formula	symmetry	system	method	E_vac − E_VBM [eV]	lab value
CaF2	Pnma	(011) surface, ending in F over F and Ca, from the bulk band edges	HSE06 hybrid DFT	9.8	CaF2 (Fm-3m): ionisation energy = 11.96 eV (printed as work function, counted from valence band top)